DFT results

Crystal, Case, Method, Remark, "log10 of the first-order rate constant for reaction of the adsorbed species, in s⁻¹, at 250 °C"
amorphous HfO2 with 6.7 OH/nm², "reaction [C2H3O2]* + HfCp(OMe)3 → OMe* + [C2H3O2]Hf(C5H5)(OMe)2* (HfCp(OMe)3 = (cyclopentadienyl)trimethoxohafnium) at a full inhibitor layer of acetic acid (bound by AcOH + OH* → C2H3O2* + H2O; 6.7 per nm²), less one molecule per cell,, surface cell area 1.19 nm², p = 10 Pa", transition-state theory on ωB97M-V//r²SCAN+rVV10, not checked against measurements; a higher saddle may lie on the way; an unconfirmed saddle; one patch of a glass that a learned potential made; with estimated vibrations, -4.2
bare Cu(111) surface, "reaction Ru(tmm)(CO)3 → Ru(tmm)(CO)2* + CO* (Ru(tmm)(CO)3 = tricarbonyl(trimethylenemethane)ruthenium) at a full inhibitor layer of butanoic acid (bound by nPrCOOH → C4H7O2* + ½ H2; 6.1 per nm²), less one molecule per cell,, surface cell area 1.48 nm², p = 10 Pa", transition-state theory on rev-vdW-DF2//r²SCAN+rVV10, "not checked against measurements; an unconfirmed saddle; the inhibitors move aside, over an unknown barrier; with estimated vibrations", -11.1
amorphous SiO2 with 4.1 OH/nm², "reaction O-H* + HfCl4 → O-HfCl3* + HCl at a full inhibitor layer of octylphosphonic acid (bound by OctPO3H2 + OH* → PC8H18O3* + H2O; 4.1 per nm²), less one molecule per cell,, surface cell area 1.45 nm², p = 10 Pa", transition-state theory on optB88-vdW//r²SCAN+rVV10, "not checked against measurements; from a constrained structure, not a true saddle; one patch of a glass that a learned potential made; the reference layer relaxed to a lower form; the slab has a lower form; the top may be a constrained point on the way into the layer; with estimated vibrations", 7.2
wurtzite CoO(0001) with 5.7 bridging OH per nm² (a model of cobalt's native oxide), "reaction Ru(tmm)(CO)3 → Ru(tmm)(CO)2* + CO (Ru(tmm)(CO)3 = tricarbonyl(trimethylenemethane)ruthenium) at a full inhibitor layer of 3-hexyne (bound by hexyne + H* → C6H11*; 2.8 per nm²), 1.40 nm² cell, gas at 10 Pa", transition-state theory on optB88-vdW//r²SCAN+rVV10, "not checked against measurements; from a constrained structure, not a true saddle; this method nearly closes the oxide's gap; with estimated vibrations", -26.0